- ScPt intermetallic (Pm3̄m), on the lattice of ScNi: PBEsol+SOC near-Fermi-level density of states (DOS, window half-width ≈ 0.2 eV) 0.608 states/eV per atom, ⟨vF⟩ 6.841 10⁵ m/s
- nickel monoboride (I4₁/amd): DFT (r2SCAN) (remark: without LO-TO splitting) highest-frequency Γ mode without LO–TO splitting 783 cm^-1
- TlPbTeI (R3m): DFT-PBEsol (remark: doubtful) static εr 29.5
- Sc₄RhIn intermetallic (P4/mmm), on the lattice of Hf4RhIn: hybrid DFT (HSE06) net magnetic moment μ 0.44 μ_B/atom
- CuAg intermetallic (P6/mmm), on the lattice of CuIn: DFT-PBEsol lowest optical-branch frequency at the BZ center (negative for an imaginary mode) -41.03 cm^-1
- HfSc3Ir2 (Fmm2), on the lattice of HfSc3Co2: DFT (LDA) near-Fermi-level density of states (DOS, window half-width ≈ 0.2 eV) 1.088 states/eV per atom
- ZrAlGa₂ intermetallic (P4/mmm): DFT-PBEsol (remark: without LO-TO splitting) highest-frequency Γ mode without LO–TO splitting 294 cm^-1
- lithium orthoniobate (C2/m): rMGGAC theoretical direct gap Eg,dir 3.184 eV
- AgScGeO₄ (I4̄): DFT (r2SCAN) mean atomic volume 16.3 Å^3/atom
- VRuPtAu (Pmmm), +3% biaxial strain in the (100) plane: DFT (r2SCAN) (remark: doubtful) mean atomic volume 15.3 Å^3/atom
- Cd₃HgSSeTe₂ (Amm2): DFT-PBEsol Hill-averaged shear modulus GH 13.76 GPa, modulus of elasticity (Hill average) 37.61 GPa, maximum zone-centre phonon frequency ω_max of the modelled cell 248.6 cm^-1, energy relative to the composition-weighted average of Hg₄SSeTe₂ and Cd₄SSeTe₂ in their Amm2 forms 6.528 meV per atom, ν (Hill average) 0.367, polycrystalline longitudinal elastic wave velocity vl 3.251 km/s
- Ca₂Cu₄Te₃Se (Cm), at 6 GPa: hybrid DFT (HSE06) mean atomic volume 21.1 Å^3/atom
- rubidium iridium arsenide (RbIr₂As₂) (I4/mmm): AM05 mean atomic volume 22.4 Å^3/atom
- Cs₂Li₂MgZnS₄ (C222): PBE0 polycrystalline shear wave velocity 2.338 km/s, Debye temperature ΘD from the average sound velocity 267.0 K
- Ti₃VC₂N₂ (R3̄m): PET-OMat-S (machine-learned potential) K0 258 GPa
- Sr₃In₂O₅Se (P4/mmm), on the lattice of Ba3In2O5Se: SevenNet-0 (machine-learned potential) lowest optical-branch frequency at the BZ center (negative for an imaginary mode) -107.0 cm^-1